First-principles data

Calculations on an O atom (bonded to 2 Ga and 2 Zn at 1.94 to 2.08 Å) in amorphous InGaZnO4 (a-InGaZnO4) (defect-free, quenched sample 6) with r2SCAN with semicore states (remark: such values missed their lab check; a learned potential made the glass) yield a quadrupole coupling C_Q of ¹⁷O of -1.89 MHz.